DFT results

Compound, System, Functional, Remark, Result
bare Si(001)-2×1 surface, "reaction Si3H8(g) → SiH(SiH3)2* + H* (dissociative adsorption) at neighbouring atoms of two dimers in one row (bare Si and bare Si), A = 2.36 nm² per surface cell", HSE06-D3(BJ)//r2SCAN+rVV10, "not checked against measurements; a state with two lone dangling bonds may have a lower, spin-polarized form", "energy of reaction, from isolated reactants to product -2.71 eV"
a-SiO₂ with an OH site density of 4.1 sites/nm², "reaction HCOOH → O2CH* + H* (by O-H scission, opening one of the surface's Si-O bonds), A = 1.45 nm² per cell", optB88-vdW//r2SCAN+rVV10, not checked against measurements; one patch of a glass that a learned potential made; the slab has a lower form, "reaction energy from the separated reactants to the adsorbed products, with the surface annealed -1.08 eV"
the reaction CH2C(C)CH2* → CH2C(C)CH* + H* on Mo(111), -, r2SCAN+rVV10//rev-vdW-DF2, not checked against measurements, ΔEr (each adsorbed species calculated separately) -0.52 eV
"loss of one Cl atom from adsorbed RuCl₃ to the surface, forming RuCl₂* and Cl*, on Al-terminated RuAl(100)", -, optB88-vdW//rev-vdW-DF2, this method puts whole depositions too far uphill; a bond is so stretched that an adsorbate may be little more than its pieces, ΔEr (each adsorbed species calculated separately) -0.60 eV
"H-transfer step from adsorbed CH₃C(CH₃)OH to the Co(0001) surface, CH₃C(CH₃)OH* → CH₃C(CH₃)O* + H*", -, rev-vdW-DF2, not checked against measurements, ΔEr (each adsorbed species calculated separately) -0.82 eV
H loss from CH₂CH* to give C₂H₂* and H* on the N-terminated (101̄1) facet of epsilon-TaN, -, RPBE//rev-vdW-DF2, not checked against measurements, ΔEr (each adsorbed species calculated separately) -0.94 eV
elementary step cyclo[C(CHCH₃)CHCHCHCH]* → cyclo[C(CHCH₃)CCHCHCH]* + H* on the Ni/Si-terminated NiSi(111) surface, -, r2SCAN+rVV10//rev-vdW-DF2, not checked against measurements, ΔEr (each adsorbed species calculated separately) -0.40 eV
H*-assisted removal of one ligand from Ru(acac)2* as Hacac* to leave Ru(acac)* on Ru(0001), "Hacac: acetylacetone (enol), acac: acetylacetonate", rev-vdW-DF2, this method puts whole depositions too far uphill, ΔEr (each adsorbed species calculated separately) 0.80 eV
the reaction CH2NH2* → CH2* + NH2* on Al-terminated γ-TiAl(110), -, optB88-vdW//rev-vdW-DF2, not checked against measurements, ΔEr (each adsorbed species calculated separately) -1.11 eV
cyclo[C(CH)CHCHCHCH]* + * → cyclo[C(C)CHCHCHCH]* + H* over Rh(211), -, RPBE//rev-vdW-DF2, not checked against measurements, ΔEr (each adsorbed species calculated separately) -0.40 eV
clean W(110) surface, "reaction [CH2O]* + HfCp2Me2 → Me* + [CH2O]Hf(C5H5)2Me* (HfCp2Me2 = bis(cyclopentadienyl)dimethylhafnium) at a full inhibitor layer of trimethoxy(propyl)silane (bound by Si(nPr)(OMe)3 → SiC5H13O2* + CH2O* + ½ H2; 2.0 per nm²), A = 1.48 nm² per cell", optB88-vdW//r2SCAN+rVV10, not checked against measurements, "reaction energy to the adsorbed products, relative to the separated reactants 0.41 eV"
reaction of adsorbed BF with adsorbed H to form adsorbed HF and adsorbed B on iridium (211), -, RPBE//rev-vdW-DF2, not checked against measurements, ΔEr (each adsorbed species calculated separately) 1.71 eV
"H-transfer step from adsorbed CNHC to the Ni(111) surface, CNHC* → CNC* + H*", -, rev-vdW-DF2, not checked against measurements, ΔEr (each adsorbed species calculated separately) -0.17 eV
dimerized Ge(100)-(2×1) surface saturated with one H atom per dimer atom, "reaction SnCl4 → SnCl3* + Cl*, A = 1.28 nm² per cell", rev-vdW-DF2//r2SCAN+rVV10, not checked against measurements, "reaction energy to the adsorbed products, relative to the separated reactants -0.80 eV"
Co(CO)₂(NO)* → Co(CO)₂* + NO* on Al/Co-terminated CoAl(110), -, rev-vdW-DF2, this method puts whole depositions too far uphill, ΔEr (each adsorbed species calculated separately) -0.12 eV
the reaction SiClN(C(CH3)(NCH(CH3)2))(CH(CH3)2)* → SiN(C(CH3)(NCH(CH3)2))(CH(CH3)2)* + Cl* on Si-terminated CoSi2(111), -, RPBE//rev-vdW-DF2, not checked against measurements, ΔEr (each adsorbed species calculated separately) -0.48 eV